Computed values

At the PBEsol ΔSCF on HSE06 geometries level, an O atom (bonded to 4 Hf at 2.02 to 2.50 Å; 4.2 Å into the amorphous HfO2 from the interface) in a stack of amorphous HfO2 on amorphous SiO2 (model 2) (remark: atoms' shifts narrowly missed their lab check; one small model of the interface) shows a ΔBE(O 1s) vs. the amorphous HfO$_2$ interior mean of 0.37 eV, an initial-state O 1s core-level shift with respect to the average line position inside the a-HfO$_2$ of 0.44 eV and a final-state contribution to the O 1s core-level shift relative to the mean line inside the amorphous HfO$_2$ of -0.07 eV.
According to r2SCAN ΔSCF, an O atom (of a hydroxyl; neighbours Ga at 1.90 Å (which has 4 O), Zn at 2.14 Å (4 O), Zn at 2.33 Å (4 O); H at 0.989 Å; 0.99 Å from the defect) at interstitial H (charge +1; as a hydroxyl; nearest metals Ga at 2.4 Å, Ga at 2.6 Å, Zn at 2.6 Å, Zn at 2.6 Å and Zn at 2.6 Å) in amorphous Ga-Zn oxide (Ga:Zn = 1:1) (remark: a learned potential made the glass; includes a lasting rearrangement of the glass; without the cell's charged background, about 0.2 eV higher per unit of positive charge) has a ΔBE(O 1s) relative to the O mean in the defect-free film of 1.15 eV.
According to HSE06 ΔSCF on r2SCAN geometries, an O atom (neighbours Ga at 1.85 Å (which has 4 O), Zn at 2.04 Å (3 O), Zn at 2.05 Å (5 O), In at 2.14 Å (5 O)) in low-density a-InGaZnO$_4$ (ρ = 5.53 g/cm³) (quenched structure 3, no defects) (remark: not checked against measurements; a learned potential made the glass) has a ΔBE(O 1s) relative to the O mean in the defect-free film of 0.63 eV.
According to r2SCAN ΔSCF, an O atom (bonded to 2 Al at 1.82 to 2.02 Å and 1 Ti at 1.86 Å; bonded to the added Al; 2.0 Å into the amorphous Al2O3 from the electrode's outer plane) at Al on Ti's site (2.0 Å into the amorphous Al2O3 from the electrode's outer plane) in a stack of metal-insulator-metal stack (amorphous Al$_2$O$_3$, TiN(001) electrodes, O excess of 5.2 atoms/nm²) (remark: atoms' shifts narrowly missed their lab check; one small model of the interface; the stack has a lower, rebuilt form; includes a wider rearrangement of the stack; atoms move off their sites; the shift's zero is unsure by a few tenths of an eV) has an O 1s XPS peak shift toward higher binding energy relative to the mean line of defect-free a-Al$_2$O$_3$ at 3–5.5 Å from the metal of -0.43 eV.